Formula; Space group; Case; experiment; Functional; Computed band gap E_g [eV]
ZrMoWO₈; Cm, No. 8; -; -; GW (G0W0@r2SCAN); 4.64
CsIF; I4/mmm; -; -; PBEsol+D3; 1.60
Fr₂NaAlCl₆(110) surface; Fm-3m, No. 225; 14.6-Å-thick slab; -; DFT-HSE06; 5.00
Te (tellurium); Pm-3m, No. 221; (110) face, 11.1-Å-thick slab; bulk Te (P3121): band gap = 0.34 eV (crystalline Te); HSE12s+SOC; 0.00
Y₅InTe₄; -; thin (001)-oriented layer, thickness t ≈ 9 Å (ordered-cell indices), Ga substitution at the outermost In sites; -; DFT-HSE06; 0.00
TaSn₃S₆Se₂; Pm, No. 6; ultrathin sheet, number of layers: 1; -; HISS; 0.00
Fe3Al2; Fdd2; (010) surface, 12.3 Å film; -; HISS; 0.00
VRu₃(10-10) surface; P6₃/mmc, No. 194; 4.7-Å-thick slab; -; HISS; 0.00
SnCd3S4; I-42m; -; -; DFT-HSE06; 1.97
InNbO4; P2/c; (010) surface, 5.8 Å film; -; DFT-PBEsol; 3.01
Mg2C3; Pnnm; (001) surface, 5.6 Å film; -; DFT-r2SCAN; 1.07
Fr₂MgS₂; Ibam, No. 72; -; -; DFT-PBEsol; 2.23
SrAsH(110) surface; P2₁/m, No. 11; 6.3-Å-thick slab; -; HISS; 2.27
IrSiTe(001) surface; P2₁/c, No. 14; 8.7-Å-thick slab; -; DFT-HSE06; 0.00
BaCu2Ga5; Immm; (010) surface, 10.6 Å film; -; DFT-HSE06; 0.00
Ti₃W₄(0001) surface; R-3m, No. 166; 19.0-Å-thick slab; -; HSE12s; 0.00